Computed values

r2SCAN meta-GGA gives BaMg4Ag (Pmma) a density of 3.41 g/cm³, an energy above competing phases of 26 meV/atom, a cohesive energy of 2.08 eV/atom and a states at Fermi level of 0.66 per eV per atom.

G0W0 with spin-orbit coupling gives the Ti-Au-In compound TiAuIn (F-43m, #216) a computed band gap of 0.4 eV.

r²SCAN+rVV10 gives magnesium tantalum nitride (Mg2TaN2) (P-3m1, #164) a computed band gap of 0.0 eV.

r2SCAN meta-GGA predicts that magnesium silver boride (Mg2AgB2) (R-3m, #166) (spin-orbit: if heavy) has a logarithmic mean energy of the phonons that couple in r2SCAN, with any correction for spin-orbit coupling of 36.8 meV, a London penetration depth without defects in r2SCAN, with any correction for spin-orbit coupling of 36 nm, a coherence length without defects in r2SCAN, with any correction for spin-orbit coupling of 437 nm, a spread of the superconducting gap over the Fermi surface in r2SCAN, with any correction for spin-orbit coupling of 433 % and a product of λ and the phonons' mean square energy in r2SCAN, with any correction for spin-orbit coupling of 1664 meV².

r2SCAN meta-GGA gives niobium gallium germanide (Nb6GaGe) (Pm-3, #200) a volume of 17 Å³/atom.

r²SCAN+rVV10 predicts that the (010) facet of LaAcO2Te (Pmmn, #59) (remark: may be polar) has a surface energy of 1.7 J/m2.

r2SCAN meta-GGA gives TlFe2Te2 (Cmmm) (remark: with spin-orbit coupling) an energy above competing phases of 52 meV/atom.

r2SCAN meta-GGA gives calcium lutetium oxide (CaLu2O4) (Fd-3m, #227) (temperature: 300) a lattice thermal conductivity along c at 300 K by the Boltzmann equation in r2SCAN of 14.75 W/(m K).

HSE06 hybrid DFT gives NaSbSe2 (P3112, #151) (carriers: both) a least vertical distance from the holes' band to the next, near its edge, in HSE06 of 0.01 eV and a greatest mass of either carrier in any direction in HSE06 of 2.21 mₑ.

HSE06 hybrid DFT gives InGe3As3Se (F222, #22) a computed least direct gap of 0.91 eV, a density of 5.14 g/cm³ and an energy above competing phases of 104 meV/atom.

r²SCAN+rVV10, from the Fermi surface predicts that Hf2Te3 (R3m) has a mean plasma frequency of 1.57 eV.

r2SCAN meta-GGA predicts that Ni2GaO4 (Imma) has a volume of 10 Å³/atom.

isotropic Eliashberg theory in r²SCAN gives magnesium niobium boride (MgNbB4) (Immm, #71) (spin-orbit: if heavy) a superconducting temperature by isotropic Eliashberg theory in r2SCAN, with any correction for spin-orbit coupling of 0.0 K.

r²SCAN+rVV10 gives ZnIn2GeN4 (Pc, #7) a shear modulus of 73 GPa and a Young's modulus of 192 GPa.

HSE06 hybrid DFT predicts that Gd2O2Te (I4/mmm) has a computed band gap of 2.0 eV.

r2SCAN meta-GGA gives zinc gallium sulfide (ZnGa4S7) (C2, #5) a net magnetic moment of 0.0 μB/atom.

HSE06 hybrid DFT predicts that SrFe2OS2 (Pmmn, #59) has a computed band gap of 2.5 eV.

r2SCAN meta-GGA gives Zr4Tc (I4/m) a net magnetic moment of 0.0 μB/atom.

HSE06 hybrid DFT predicts that aluminum monoxycarbide (Al2CO) (Pna21, #33) has a computed least direct gap of 4.42 eV.

r2SCAN meta-GGA gives LaY3NiTe4 (R3m) a redness a* less yellowness b* of -4.0.

HSE06 hybrid DFT gives InSiPS (Pmn21, #31) a complexity factor of the electrons in HSE06 of 2.6, an electron mass in HSE06, in the lightest direction of 0.21 mₑ, an electron mass in HSE06, in the heaviest direction of 0.77 mₑ, a least vertical distance from the electrons' band to the next, near its edge, in HSE06 of 0.38 eV, an assured complexity factor of the electrons in HSE06 of 1.6 and an assured density-of-states mass of the electrons in HSE06 of 0.54 mₑ.

r²SCAN+rVV10 gives lithium palladium hydride (Li2PdH6) (Fm-3m, #225) a volume of 8 Å³/atom.

r2SCAN meta-GGA gives Ni2CrWO8 (Pmma) a net magnetic moment of 0.0 μB/atom.

Boltzmann equation in r²SCAN+rVV10 gives LiY3MgAs4 (P2/m) a share of the lattice thermal conductivity that is tunnelling between modes at 300 K by the Boltzmann equation in r2SCAN of 2.59 % and a mean width of the phonons, as a share of their frequency, at 300 K by the Boltzmann equation in r2SCAN of 0.64 %.